Calculated properties

Compound  Symmetry  Method  Result  experimental value
RbHf4N5  R3m  r2SCAN meta-GGA  density 10.89 g/cm³; energy above competing phases 18 meV/atom; cohesive energy 6.70 eV/atom; states at Fermi level 0.06 per eV per atom  -
Na2HgCd2Te4  C2/c  r2SCAN meta-GGA  density 5.70 g/cm³; energy above competing phases 25 meV/atom; cohesive energy 2.19 eV/atom  -
Y16CuGa15O48  #2  r2SCANh  density 6.30 g/cm³; energy above competing phases 33 meV/atom  -
Zr3Ta2Ga3C  #193  DFT (PBEsol)  density 9.60 g/cm³; energy above competing phases 46 meV/atom; states at Fermi level 0.65 per eV per atom  -
BeSi2Te  #160  r2SCAN+rVV10  density 3.77 g/cm³; cohesive energy 4.08 eV/atom  -
Hf9SbTe17  P3m1  r2SCAN meta-GGA  density 7.48 g/cm³; energy above competing phases 29 meV/atom; cohesive energy 4.58 eV/atom; states at Fermi level 0.17 per eV per atom  -
Hf5ZrS8  #6  r2SCAN meta-GGA  density 7.53 g/cm³; energy above competing phases 54 meV/atom; cohesive energy 6.08 eV/atom; states at Fermi level 0.31 per eV per atom  -
K2Pt2In  Immm  r2SCAN+rVV10  density 7.48 g/cm³; energy above competing phases 39 meV/atom; cohesive energy 3.64 eV/atom; states at Fermi level 0.28 per eV per atom  -
MgGa2Te4  Pc  r2SCAN+rVV10  density 5.01 g/cm³; energy above competing phases 5 meV/atom; cohesive energy 3.12 eV/atom  -
SrPtC4  P6/mmm  r2SCAN meta-GGA  density 6.00 g/cm³; energy above competing phases 68 meV/atom; cohesive energy 6.57 eV/atom; states at Fermi level 0.39 per eV per atom  -
VS  Imm2  r2SCAN meta-GGA  density 3.95 g/cm³; cohesive energy 4.76 eV/atom  VS (phase not stated): density 4.89 g/cm³
Sr2Sc2O5  #12  r2SCAN meta-GGA  density 4.32 g/cm³; energy above competing phases 92 meV/atom; cohesive energy 6.27 eV/atom  -
CuMn2O4  P4122  r2SCAN+U  density 5.35 g/cm³; energy above competing phases 33 meV/atom; states at Fermi level 0.21 per eV per atom  CuMn2O4 (Fd-3m): density 5.01 g/cm³
SrCu2Si2  #139  DFT (PBEsol)  density 5.35 g/cm³; states at Fermi level 0.32 per eV per atom  -
RbScO2  #194  r2SCAN meta-GGA  density 4.61 g/cm³; cohesive energy 5.55 eV/atom  -
Nb4C2SeCl2  #160  optB86b-vdW  density 6.37 g/cm³; energy above competing phases 23 meV/atom; states at Fermi level 0.35 per eV per atom  -
Nb6O  Pmma  r2SCAN meta-GGA  density 8.39 g/cm³; energy above competing phases 37 meV/atom; cohesive energy 6.52 eV/atom; states at Fermi level 0.87 per eV per atom  -
Zr2SiAsSeS  #115  DFT-LDA  density 6.31 g/cm³; energy above competing phases 46 meV/atom; states at Fermi level 0.25 per eV per atom  -
Ta4W4CuHg  C2/m  r2SCAN meta-GGA  density 16.93 g/cm³; energy above competing phases 96 meV/atom; cohesive energy 6.80 eV/atom; states at Fermi level 0.60 per eV per atom  -
CaCuSb  #129  DFT (PBEsol)  density 5.64 g/cm³; states at Fermi level 0.16 per eV per atom  -
LaCo2B2  #139  r2SCAN meta-GGA  density 7.02 g/cm³; energy above competing phases -55 meV/atom; cohesive energy 5.57 eV/atom; states at Fermi level 0.40 per eV per atom  -
K3Ag3Bi2  R-3m  r2SCAN meta-GGA  density 5.53 g/cm³; energy above competing phases -6 meV/atom; cohesive energy 2.31 eV/atom  -
LiCu5As2S8  #6  r2SCAN meta-GGA  density 4.12 g/cm³; energy above competing phases 20 meV/atom; cohesive energy 3.54 eV/atom  -
CaCo(BO3)2  #148  r2SCAN meta-GGA  density 3.68 g/cm³; cohesive energy 5.91 eV/atom  -
RaIrGa4  #51  r2SCAN meta-GGA  density 8.68 g/cm³; energy above competing phases 35 meV/atom; cohesive energy 3.78 eV/atom; states at Fermi level 0.35 per eV per atom  -
RuZn6  #225  r2SCAN meta-GGA  density 7.86 g/cm³; energy above competing phases -35 meV/atom; cohesive energy 2.32 eV/atom; states at Fermi level 0.41 per eV per atom  -
silver antimony telluride  #123  r2SCAN+rVV10  density 7.26 g/cm³; energy above competing phases 67 meV/atom; cohesive energy 2.79 eV/atom; states at Fermi level 0.35 per eV per atom  AgSbTe2 (Fm-3m): density 7.12 g/cm³ (composition possibly Ag19Sb29Te52)
Ca6Au5  #71  r2SCAN meta-GGA  density 7.25 g/cm³; energy above competing phases 52 meV/atom; cohesive energy 3.45 eV/atom; states at Fermi level 0.73 per eV per atom  -
RuTa4Te4  #124  r2SCAN meta-GGA  density 7.69 g/cm³; energy above competing phases 25 meV/atom; cohesive energy 5.63 eV/atom; states at Fermi level 0.49 per eV per atom  -
Fe2P  P-62m  r2SCAN meta-GGA  density 7.21 g/cm³; energy above competing phases 19 meV/atom; cohesive energy 4.54 eV/atom; states at Fermi level 0.45 per eV per atom  density 6.9 g/cm³ (hexagonal, theoretical density)
Ba2ScIr2O2  #139  r2SCAN meta-GGA  density 8.93 g/cm³; energy above competing phases 249 meV/atom; cohesive energy 5.74 eV/atom; states at Fermi level 0.53 per eV per atom  -
CsRbSe2  Pmc21  r2SCAN+rVV10  density 4.49 g/cm³; energy above competing phases 3 meV/atom; cohesive energy 2.89 eV/atom  -